Simulation summary

[MACE-MPA-0 (machine-learned potential)] In5PSb4 [R3m]: modulus of rigidity (Hill average) = 17.79 GPa, E_VRH = 46.99 GPa, elastic tensor component C11 = 74.14 GPa, elastic tensor component C12 = 32.31 GPa, elastic tensor component C13 = 25.54 GPa, elastic tensor component C33 = 77.49 GPa
[MACE-MPA-0+D3(BJ) (machine-learned potential)] silver zinc iodide AgZn2I5 [No. 1]: modulus of rigidity (Hill average) = 6.49 GPa, E_VRH = 16.59 GPa, frequency of the highest optical mode at Γ in the computed cell = 198.4 cm-1, ν_VRH = 0.278, longitudinal wave velocity of the polycrystalline aggregate = 2.043 km s⁻¹, aggregate shear-wave velocity V_S = 1.132 km s⁻¹
[SevenNet-0 (machine-learned potential)] silver tantalum niobium oxide Ag2TaNb5O16 [No. 1]: modulus of rigidity (Hill average) = 38.59 GPa, E_VRH = 102.8 GPa, ν_VRH = 0.332, longitudinal wave velocity of the polycrystalline aggregate = 5.089 km s⁻¹, aggregate shear-wave velocity V_S = 2.554 km s⁻¹, Θ_D (elastic) = 362.1 K
[PET-OMAD-S (machine-learned potential)] Pb2GeSi7 [Imm2]: modulus of rigidity (Hill average) = 28.17 GPa, E_VRH = 73.99 GPa, ν_VRH = 0.313, longitudinal wave velocity of the polycrystalline aggregate = 4.642 km s⁻¹, aggregate shear-wave velocity V_S = 2.420 km s⁻¹, Θ_D (elastic) = 281.1 K
[MACE-MPA-0 (machine-learned potential)] intermetallic Sc2ZrZn6 [No. 191]: modulus of rigidity (Hill average) = 52.49 GPa, E_VRH = 128.5 GPa, elastic tensor component C11 = 179.1 GPa, elastic tensor component C12 = 45.30 GPa, elastic tensor component C13 = 43.40 GPa, elastic tensor component C33 = 101.3 GPa
[PET-OMat-S (machine-learned potential)] La2C2N4IBr [No. 6]: modulus of rigidity (Hill average) = 33.60 GPa, E_VRH = 86.23 GPa, frequency of the highest optical mode at Γ in the computed cell = 2018 cm-1, enthalpy of mixing ΔH_mix from the P21/m end members LaCN2Br and LaCN2I = 4.850 meV atom⁻¹, ν_VRH = 0.283, longitudinal wave velocity of the polycrystalline aggregate = 4.624 km s⁻¹
[MACE-MPA-0 (machine-learned potential)] RbGaGeCl6 [P312]: modulus of rigidity (Hill average) = 4.83 GPa, E_VRH = 13.03 GPa, elastic tensor component C11 = 29.16 GPa, elastic tensor component C12 = 19.83 GPa, elastic tensor component C13 = 8.96 GPa, elastic tensor component C33 = 13.32 GPa
[GGA-PBEsol] TiGe3N4O2 [No. 1]: modulus of rigidity (Hill average) = 47.22 GPa, E_VRH = 116.8 GPa, frequency of the highest optical mode at Γ in the computed cell = 878.0 cm-1, enthalpy of mixing ΔH_mix from the Cmc21 end members Ge2N2O and Ti2N2O = 26.43 meV atom⁻¹, ν_VRH = 0.237, longitudinal wave velocity of the polycrystalline aggregate = 5.842 km s⁻¹
[PET-MAD-S 1.6 (machine-learned potential)] AuCs4Br2Cl [No. 10]: modulus of rigidity (Hill average) = 6.03 GPa, E_VRH = 15.44 GPa, ν_VRH = 0.281, longitudinal wave velocity of the polycrystalline aggregate = 2.194 km s⁻¹, aggregate shear-wave velocity V_S = 1.212 km s⁻¹, Θ_D (elastic) = 111.6 K
[MACE-MPA-0+D3(BJ) (machine-learned potential)] BaSrSc2Se6 [Cm]: modulus of rigidity (Hill average) = 17.34 GPa, E_VRH = 45.04 GPa, ν_VRH = 0.298, longitudinal wave velocity of the polycrystalline aggregate = 3.598 km s⁻¹, aggregate shear-wave velocity V_S = 1.929 km s⁻¹, Θ_D (elastic) = 210.9 K
[MACE-MPA-0 (machine-learned potential)] strontium ruthenium nitride Sr2RuN2 [No. 139]: modulus of rigidity (Hill average) = 31.64 GPa, E_VRH = 81.07 GPa, elastic tensor component C11 = 89.03 GPa, elastic tensor component C12 = 42.42 GPa, elastic tensor component C13 = 34.98 GPa, elastic tensor component C33 = 168.3 GPa
[PET-MAD-S 1.6 (machine-learned potential)] AlGaInBSb4 [No. 16]: modulus of rigidity (Hill average) = 31.73 GPa, E_VRH = 80.26 GPa, frequency of the highest optical mode at Γ in the computed cell = 457.6 cm-1, enthalpy of mixing ΔH_mix from the P-42m end members Ga2AlBSb4 and In2AlBSb4 = 9.971 meV atom⁻¹, ν_VRH = 0.265, H_V (empirical estimate) = 4.791 GPa
[PET-OMAD-S (machine-learned potential)] magnesium cadmium zinc telluride Mg2Cd2ZnTe5 [No. 160]: modulus of rigidity (Hill average) = 13.05 GPa, E_VRH = 35.22 GPa, elastic tensor component C11 = 59.82 GPa, elastic tensor component C12 = 30.29 GPa, elastic tensor component C13 = 26.15 GPa, elastic tensor component C33 = 66.62 GPa
[GGA-PBEsol] Cd2Hg2SeTe3 [R3m]: modulus of rigidity (Hill average) = 13.80 GPa, E_VRH = 37.42 GPa, elastic tensor component C11 = 65.86 GPa, elastic tensor component C12 = 33.98 GPa, elastic tensor component C13 = 29.90 GPa, elastic tensor component C33 = 70.34 GPa
[PET-MAD-S 1.6 (machine-learned potential)] calcium hafnium zirconium phosphide Ca2HfZrP4 [No. 10]: modulus of rigidity (Hill average) = 58.80 GPa, E_VRH = 143.0 GPa, frequency of the highest optical mode at Γ in the computed cell = 336.7 cm-1, ν_VRH = 0.216, longitudinal wave velocity of the polycrystalline aggregate = 5.907 km s⁻¹, aggregate shear-wave velocity V_S = 3.554 km s⁻¹
[PET-OMat-S (machine-learned potential)] intermetallic Zr2RuIn [No. 123]: modulus of rigidity (Hill average) = 29.48 GPa, E_VRH = 80.99 GPa, elastic tensor component C11 = 205.4 GPa, elastic tensor component C12 = 71.61 GPa, elastic tensor component C13 = 80.39 GPa, elastic tensor component C33 = 118.5 GPa
[SevenNet-0 (machine-learned potential)] CuPtF6 [R-3]: modulus of rigidity (Hill average) = 11.23 GPa, E_VRH = 30.22 GPa, elastic tensor component C11 = 43.00 GPa, elastic tensor component C12 = 19.34 GPa, elastic tensor component C13 = 29.50 GPa, elastic tensor component C33 = 62.54 GPa
[PET-MAD-S 1.6 (machine-learned potential)] Sr3AsIBr2 [No. 123]: modulus of rigidity (Hill average) = 22.11 GPa, E_VRH = 53.88 GPa, elastic tensor component C11 = 74.17 GPa, elastic tensor component C12 = 8.15 GPa, elastic tensor component C13 = 10.28 GPa, elastic tensor component C33 = 81.83 GPa
[GGA-PBEsol] Al2NP [No. 156]: modulus of rigidity (Hill average) = 55.41 GPa, E_VRH = 143.5 GPa, elastic tensor component C11 = 185.1 GPa, elastic tensor component C12 = 80.54 GPa, elastic tensor component C13 = 68.69 GPa, elastic tensor component C33 = 250.8 GPa
[PET-MAD-S 1.6 (machine-learned potential)] gallium orthoniobate [No. 30]: modulus of rigidity (Hill average) = 71.16 GPa, E_VRH = 190.2 GPa, total energy with respect to the C2/m structure = 12.52 meV atom⁻¹, ν_VRH = 0.336, longitudinal wave velocity of the polycrystalline aggregate = 6.996 km s⁻¹, aggregate shear-wave velocity V_S = 3.475 km s⁻¹
[PET-MAD-S 1.6 (machine-learned potential)] intermetallic SrAlPt2Sn [No. 119]: modulus of rigidity (Hill average) = 30.85 GPa, E_VRH = 83.71 GPa, elastic tensor component C11 = 126.3 GPa, elastic tensor component C12 = 70.46 GPa, elastic tensor component C13 = 86.88 GPa, elastic tensor component C33 = 142.2 GPa
[PET-MAD-S 1.6 (machine-learned potential)] Sr3S2Se [No. 164]: modulus of rigidity (Hill average) = 32.73 GPa, E_VRH = 80.62 GPa, elastic tensor component C11 = 91.74 GPa, elastic tensor component C12 = 25.84 GPa, elastic tensor component C13 = 32.98 GPa, elastic tensor component C33 = 83.35 GPa
[SevenNet-0 (machine-learned potential)] cesium copper bismuth chloride CsCu2BiCl6 [No. 148]: modulus of rigidity (Hill average) = 3.09 GPa, E_VRH = 8.61 GPa, elastic tensor component C11 = 18.66 GPa, elastic tensor component C12 = 10.73 GPa, elastic tensor component C13 = 11.50 GPa, elastic tensor component C33 = 14.80 GPa
[PET-OMAD-S (machine-learned potential)] Sn7S5Se2 [R-3m]: modulus of rigidity (Hill average) = 24.28 GPa, E_VRH = 63.91 GPa, elastic tensor component C11 = 90.25 GPa, elastic tensor component C12 = 33.45 GPa, elastic tensor component C13 = 50.22 GPa, elastic tensor component C33 = 72.77 GPa